DFT results

compound  symmetry  case  method  remark  result
copper (Cu)  Fm-3m  substitutional-interstitial Mo-O pair (Mo on the Cu site), supercell of 108 sites, pair distance 4.12 Å, 1 shared host neighbour, O with 6 neighbouring Cu  PBEsol on rescaled r2SCAN geometries  not checked against measurements  pair binding energy (positive when binding is favorable) 0.055 eV
one Zr atom on free-standing monolayer 1H-WS2 with a vacancy of one W and three of its S neighbours (cut from the upper face)  -  -  HSE06+rVV10 on r2SCAN+rVV10 geometries  the same calculation in r2SCAN+rVV10 missed its lab check  E_ads at the most favorable site, referenced to the isolated atom, positive for binding 8.85 eV; ΔE_min (ref. adatom on pristine sheet) -6.50 eV
Ta single atom on a free-standing 1H-WSe2 monolayer with a single O-for-Se substitution in the top Se layer  -  -  RPBE on r2SCAN+rVV10 geometries  the same calculation in r2SCAN+rVV10 missed its lab check; a lower state that displaces an atom of the sheet isn't counted  E_ads at the most favorable site, referenced to the isolated atom, positive for binding 2.94 eV; ΔE_min (ref. adatom on pristine sheet) -1.75 eV
free-standing monolayer 1H-MoS2 at 6% biaxial tension with two S vacancies, one in each face and as close as possible, plus one adsorbed Ir atom  -  -  RPBE on r2SCAN+rVV10 geometries  the same calculation in r2SCAN+rVV10 missed its lab check  E_ads at the most favorable site, referenced to the isolated atom, positive for binding 6.76 eV; E_TS (through-sheet penetration, free atom = 0) -6.35 eV
Li adatom on freestanding O-doped divacancy graphene with 4 O atoms substituted at the vacancy edge  -  -  HSE06+rVV10 on r2SCAN+rVV10 geometries  the same calculation in r2SCAN+rVV10 missed its lab check  E_ads at the most favorable site, referenced to the isolated atom, positive for binding 2.79 eV; ΔE_min (ref. adatom on pristine sheet) -1.47 eV
one Ni atom on free-standing monolayer 1H-NbS2 with one S vacancy in the upper face  -  -  r2SCAN+rVV10 on rev-vdW-DF2 geometries  this method missed its lab check; noisy, as this method makes the sheet falsely magnetic  E_ads at the most favorable site, referenced to the isolated atom, positive for binding 4.48 eV; E_TS (through-sheet penetration, free atom = 0) -2.32 eV; ΔE_min (ref. adatom on pristine sheet) -0.32 eV; E_TS for penetration vs. adatom on the pristine sheet 1.85 eV
single Cs atom on free-standing monolayer 1H-MoS2 with a V_MoS6 vacancy complex (one Mo and its six S neighbours missing)  -  -  RPBE on r2SCAN+rVV10 geometries  the same calculation in r2SCAN+rVV10 missed its lab check; the empty opening is metastable  E_ads at the most favorable site, referenced to the isolated atom, positive for binding 3.01 eV; E_TS (through-sheet penetration, free atom = 0) -1.06 eV; ΔE_min (ref. adatom on pristine sheet) -1.62 eV; E_TS for penetration vs. adatom on the pristine sheet 0.32 eV
isolated ruthenium atom on a free-standing hexagonal BN monolayer with a single boron vacancy  -  -  HSE06+rVV10 on r2SCAN+rVV10 geometries  the same calculation in r2SCAN+rVV10 missed its lab check  E_ads at the most favorable site, referenced to the isolated atom, positive for binding 8.88 eV; E_TS (through-sheet penetration, free atom = 0) -6.74 eV; ΔE_min (ref. adatom on pristine sheet) -8.08 eV; E_TS for penetration vs. adatom on the pristine sheet -5.94 eV
aluminium (Al)  Fm-3m  substitutional-interstitial Ru-H pair (Ru on the Al site), supercell of 108 sites, pair distance 4.41 Å, 1 shared host neighbour, H with 4 neighbouring Al  RPBE on rescaled r2SCAN geometries  not checked against measurements; takes r2SCAN's k-mesh correction, which is too large for this functional  pair binding energy (positive when binding is favorable) -0.015 eV
single V atom on Se-deficient freestanding monolayer 1H-MoSe2, one Se atom removed from the top surface  -  -  rev-vdW-DF2 on r2SCAN+rVV10 geometries  the same calculation in r2SCAN+rVV10 missed its lab check  E_ads at the most favorable site, referenced to the isolated atom, positive for binding 4.33 eV; E_TS (through-sheet penetration, free atom = 0) -2.08 eV; ΔE_min (ref. adatom on pristine sheet) -2.17 eV; E_TS for penetration vs. adatom on the pristine sheet 0.08 eV
isolated Zr atom on suspended single-layer h-BN containing a hexavacancy (one hexagonal ring removed)  -  -  HSE06+rVV10 on r2SCAN+rVV10 geometries  the same calculation in r2SCAN+rVV10 missed its lab check  E_ads at the most favorable site, referenced to the isolated atom, positive for binding 8.23 eV; ΔE_min (ref. adatom on pristine sheet) -7.12 eV
Ir single atom + 2 V_S2 (adjacent columns) in free-standing 1H-WS2 monolayer  -  -  r2SCAN+rVV10  this method missed its lab check  E_ads at the most favorable site, referenced to the isolated atom, positive for binding 5.70 eV; E_TS (through-sheet penetration, free atom = 0) -4.58 eV; formation energy at the most stable site, referenced to bulk Ir 1.88 eV; saddle-point energy for Ir permeation through the sheet, relative to bulk Ir 3.00 eV; ΔE_min (ref. adatom on pristine sheet) -2.89 eV; E_TS for penetration vs. adatom on the pristine sheet -1.77 eV
atomic hydrogen (one atom) on free-standing single-layer graphene with one V_C defect  -  -  r2SCAN+rVV10  barely checked against measurements  binding energy E_b at the lowest-energy site (with respect to the isolated atom, positive for binding) 4.23 eV; energy relative to ½ H2 (at its deepest site) -1.91 eV; energy relative to an adatom on the pristine sheet (at its deepest site) -3.38 eV
one Ni atom on free-standing graphene with a four-atom hole (one C and its three neighbours) whose 6 rim atoms each carry one H  -  -  HSE06+rVV10 on r2SCAN+rVV10 geometries  the same calculation in r2SCAN+rVV10 missed its lab check  E_ads at the most favorable site, referenced to the isolated atom, positive for binding 1.73 eV; E_TS (through-sheet penetration, free atom = 0) -1.13 eV; ΔE_min (ref. adatom on pristine sheet) -1.16 eV; E_TS for penetration vs. adatom on the pristine sheet -0.56 eV
single Au adatom on suspended single-layer 1H-MoS2 containing one S vacancy in its upper face, at 4% biaxial tension  -  -  r2SCAN+rVV10  this method missed its lab check  E_ads at the most favorable site, referenced to the isolated atom, positive for binding 3.84 eV; E_TS (through-sheet penetration, free atom = 0) 0.35 eV; formation energy at the most stable site, referenced to bulk Au -0.02 eV; saddle-point energy for Au permeation through the sheet, relative to bulk Au 4.16 eV; ΔE_min (ref. adatom on pristine sheet) -2.77 eV; E_TS for penetration vs. adatom on the pristine sheet 1.42 eV
Ru  P63/mmc  Al-C pair (Al on Ru's site and interstitial C), 96-site supercell, 2.07 Å apart, sharing 2 host neighbours, C beside 5 Ru  r2SCAN meta-GGA  not checked against measurements; the interaction reaches far, so further shells and periodic images may matter  pair binding energy (positive when binding is favorable) 0.099 eV
Pd adatom on substrate-free graphene with a nanopore of four missing atoms (one C and its three nearest neighbours)  -  -  HSE06+rVV10 on r2SCAN+rVV10 geometries  the same calculation in r2SCAN+rVV10 missed its lab check  E_ads at the most favorable site, referenced to the isolated atom, positive for binding 3.48 eV; ΔE_min (ref. adatom on pristine sheet) -2.29 eV
isolated Ti atom on a suspended pristine 1H-MoSe2 monolayer  -  -  RPBE on r2SCAN+rVV10 geometries  the same calculation in r2SCAN+rVV10 missed its lab check; a lower state that displaces an atom of the sheet isn't counted  E_ads at the most favorable site, referenced to the isolated atom, positive for binding 1.90 eV
free-standing monolayer 1H-MoS2 at 4% biaxial tension with two S vacancies, one in each face and as close as possible, plus one adsorbed W atom  -  -  HSE06+rVV10 on r2SCAN+rVV10 geometries  the same calculation in r2SCAN+rVV10 missed its lab check  E_ads at the most favorable site, referenced to the isolated atom, positive for binding 6.70 eV; E_TS (through-sheet penetration, free atom = 0) -5.03 eV; ΔE_min (ref. adatom on pristine sheet) -1.58 eV; E_TS for penetration vs. adatom on the pristine sheet 0.09 eV
single Bi atom on suspended 1H-MoS2 monolayer with three S-column vacancies surrounding a single ring  -  -  rev-vdW-DF2 on r2SCAN+rVV10 geometries  the same calculation in r2SCAN+rVV10 missed its lab check  E_ads at the most favorable site, referenced to the isolated atom, positive for binding 4.39 eV; E_TS (through-sheet penetration, free atom = 0) -1.94 eV; ΔE_min (ref. adatom on pristine sheet) -3.99 eV; E_TS for penetration vs. adatom on the pristine sheet -1.54 eV
single Ca atom on free-standing graphene with a mono-H-terminated divacancy (4 rim atoms, one H each)  -  -  HSE06+rVV10 on r2SCAN+rVV10 geometries  the same calculation in r2SCAN+rVV10 missed its lab check  E_ads at the most favorable site, referenced to the isolated atom, positive for binding 1.33 eV; E_TS (through-sheet penetration, free atom = 0) 1.04 eV; ΔE_min (ref. adatom on pristine sheet) -0.43 eV; E_TS for penetration vs. adatom on the pristine sheet 1.94 eV
Sb single atom + 2 V_S2 (adjacent columns) in free-standing 1H-WS2 monolayer  -  -  HSE06+rVV10 on r2SCAN+rVV10 geometries  the same calculation in r2SCAN+rVV10 missed its lab check  E_ads at the most favorable site, referenced to the isolated atom, positive for binding 3.58 eV; E_TS (through-sheet penetration, free atom = 0) -0.17 eV; ΔE_min (ref. adatom on pristine sheet) -3.30 eV; E_TS for penetration vs. adatom on the pristine sheet 0.11 eV
one Re atom on free-standing monolayer h-BN with a six-atom hole (one ring)  -  -  RPBE on r2SCAN+rVV10 geometries  the same calculation in r2SCAN+rVV10 missed its lab check; a second code binds it more weakly  E_ads at the most favorable site, referenced to the isolated atom, positive for binding 5.83 eV
one Ag atom on free-standing monolayer 1T-HfSe2 with two Se vacancies, one in each face and as close as they can be  -  -  RPBE on r2SCAN+rVV10 geometries  the same calculation in r2SCAN+rVV10 missed its lab check; the empty opening is metastable  E_ads at the most favorable site, referenced to the isolated atom, positive for binding 2.27 eV; E_TS (through-sheet penetration, free atom = 0) -1.02 eV; ΔE_min (ref. adatom on pristine sheet) -1.53 eV; E_TS for penetration vs. adatom on the pristine sheet -0.28 eV